r2SCAN+rVV10 predicts that the reaction N-H* + ZrCp(NMe2)3 → N-Zr(NMe2)3* + CpH (ZrCp(NMe2)3 = (cyclopentadienyl)tris(dimethylamido)zirconium) on amorphous Si3N4, surface groups: 4.3 NH2/nm² + 4.3 NH/nm² (1.16 nm² supercell) (remark: not checked against measurements; includes a surface proton's move; its edge-sharing tetrahedra may be unusually reactive; one patch of a glass that a learned potential made; the slab has a lower form) has an E(adsorbed products) − E(separated reactants) of -0.63 eV, a reaction energy from the separated reactants to the separated products of -0.12 eV and a desorption energy of the gaseous by-product of 0.51 eV. RPBE//rev-vdW-DF2 gives the surface reaction PO(ads) → O(ads) + P(ads) on Mo(321) (remark: not checked against measurements) a reaction energy E_rxn, non-interacting separate adsorbates of -1.42 eV. optB88-vdW//r2SCAN+rVV10 predicts that the reaction Ru(tmm)(CO)3 → Ru(tmm)(CO)2* + CO* (Ru(tmm)(CO)3 = tricarbonyl(trimethylenemethane)ruthenium) at a full inhibitor layer of 1,2,4-triazole (bound by triazole → C2H2N3* + ½ H2; 5.6 per nm²), less one molecule per cell, on TiN(100) (clean surface) (1.78 nm² supercell) (remark: not checked against measurements; its electronic state is in doubt) has an E(adsorbed products) − E(separated reactants) of -0.55 eV. rev-vdW-DF2 predicts that the reaction WF5* → WF4* + F* on W(110) (remark: this method puts whole depositions too far uphill) has a reaction energy E_rxn, non-interacting separate adsorbates of -0.54 eV. ωB97M-V//r2SCAN+rVV10 predicts that the reaction [C7H17NO2Si]H* + Hf(NMe2)4 → [C7H17NO2Si]Hf(NMe2)3* + HNMe2 (Hf(NMe2)4 = tetrakis(dimethylamido)hafnium) at a full inhibitor layer of (3-aminopropyl)triethoxysilane (bound by APTES + H* → SiC7H18NO2* + C2H6O; 1.4 per nm²), less one molecule per cell, on a-SiO2 with an OH site density of 4.1 sites/nm² (1.45 nm² supercell) (remark: not checked against measurements; one patch of a glass that a learned potential made; other bonds change too; the slab has a lower form) has an E(adsorbed products) − E(separated reactants) of -1.11 eV and a reaction energy from the separated reactants to the separated products of -0.30 eV. r2SCAN+rVV10//rev-vdW-DF2 predicts that the decomposition of HCHO* into HCO* and H* over Ir(111) with MeCp preadsorbed at 1.9 × 10¹⁴ cm⁻² (surface cell area 1.61 nm²) (remark: not checked against measurements) has a reaction energy E_rxn, non-interacting separate adsorbates of -0.64 eV. optB88-vdW//rev-vdW-DF2 predicts that the reaction CO* → C* + O* on Al-terminated θ-CuAl2(001) precovered with 10.9 O per nm² (surface cell area 1.46 nm²) (remark: not checked against measurements; the surface itself rearranges; the layer rearranges into a higher form than its reference, and a lower one may exist; an adsorbed state may be short-lived; the layer has a lower arrangement that the search missed; may include a further rebuilding of the surface) has a reaction energy E_rxn, non-interacting separate adsorbates of -2.93 eV. rev-vdW-DF2 gives the reaction Al(N(CH3)2)2(Me-amd)* → Al(N(CH3)2)2* + Me-amd* on Al/Rh-terminated RhAl(110) (Me-amd: N,N'-dimethylacetamidinate) (remark: this method puts whole depositions too far uphill) a reaction energy E_rxn, non-interacting separate adsorbates of -0.10 eV.